Calculated properties

- As_Ga near the Al2O3/As-terminated In0.5Ga0.5As(001) interface, 5.4 Å into In0.5Ga0.5As from interface 2, lower As-terminated (001) In0.5Ga0.5As against Al2O3, site bonded to 4 As: HSE06 (remark: one site in one model; this method missed its lab check) vertical level above valence band of In0.5Ga0.5As (charge +1 to 0) 0.45 eV, relaxation energy after the vertical transition (charge +1 to 0) 0.15 eV, vertical level above valence band of In0.5Ga0.5As (charge 0 to +1) 0.14 eV, relaxation energy after the vertical transition (charge 0 to +1) 0.17 eV, mass-weighted displacement ΔQ between the charge states (+1/0) 4.0 amu^½ Å
- As vacancy near the pseudomorphic In0.5Ga0.5As/InP(001) interface, 0.8 Å into In0.5Ga0.5As from interface no. 1, site having 1 Ga and 3 In atoms as bonding partners: HSE06 (remark: one site in one model; one charge is only metastable; this method missed its lab check) vertical level above valence band of In0.5Ga0.5As (charge +2 to +1) 0.16 eV, relaxation energy after the vertical transition (charge +2 to +1) 0.66 eV, mass-weighted displacement ΔQ between the charge states (+2/+1) 10.9 amu^½ Å